Simulation summary

At the r2SCAN level, VCr (space group Pm-3m, #221) shows a cell volume per atom of 13 A^3/atom. At the r²SCAN+rVV10 level, the (110) α-pentatantalum trisilicide surface shows a specific surface energy of 3.1 J m⁻². According to r2SCAN, BaScCu8 (space group P6/mmm) has a cell volume per atom of 18 A^3/atom. At the r²SCAN+rVV10 level, Ba3P2 (space group Pnma) shows an E_f of -1.2 eV/atom. In experiments on Ba3P2 (phase not stated), the formation enthalpy is -118 kcal/mol (298 K). At the PBEsol level, Si: silicon with 1 Sb added and 3 Si removed, in charge state +1, structure e19e3b shows an E − E_start of -0.53 eV. At the r²SCAN+rVV10 level, TlZnCl3 (space group P63/mmc, #194) shows a net magnetic moment μ of 0.0 μB/atom. At the optB86b-vdW level, PbOF (space group P2/c, #13) shows a mass density of 8.31 g/cm3 and an energy above the convex hull of competing phases of 73 meV atom⁻¹. According to optB86b-vdW, GaAlPSe (space group R3m, #160) has a cell volume per atom of 23 A^3/atom. At the r2SCAN level, TaRu3C (space group Pm-3m) shows an E_f of -0.1 eV/atom. According to r²SCAN+rVV10, KCl3 (space group Pnnm) has a net magnetic moment μ of 0.0 μB/atom. According to RPBE, the (011) La3Pt4Cu4 surface (space group Immm, #71) has a carbon adsorption energy calculated with the RPBE functional of 3.34 eV. According to PBEsol, In2O3: In2O3 with 2 Ga, 1 O and 1 Si added, and 3 In removed, in charge state −1, structure c34d07 has an E − E_start of 0.29 eV. According to r2SCAN, spinel Y2ZnS4 has an E_f of -1.9 eV/atom. According to r²SCAN+rVV10, PbThSi2O8 (space group I-4m2) has an E_f of -2.8 eV/atom. At the r²SCAN+rVV10 level, InGa2AlAs4 (space group Pmn21, #31) shows an E_f of -0.4 eV/atom. At the r2SCAN level, BaNbF6 (space group R-3m) shows an E_f of -3.7 eV/atom.